DFT results

We ran ωB97X-V on the pre-reactive complex for the silylation reaction ReCl₅ + SiH₄ → Re(SiH₃)Cl₄ + HCl in the gas phase (triplet spin state) and found that its Re–Cl distance (bond broken in the reaction) is 2.26 angstrom, its Re–Cl Mayer BO (bond cleaved in the reaction) is 1.14, its H–Si distance (bond broken in the reaction) is 1.53 angstrom, its H–Si Mayer BO (bond cleaved in the reaction) is 0.62, its d(Re–Si) for the bond formed by the reaction is 3.29 angstrom and its rhenium-silicon bond order from Mayer analysis for the bond that the reaction forms is 0.17.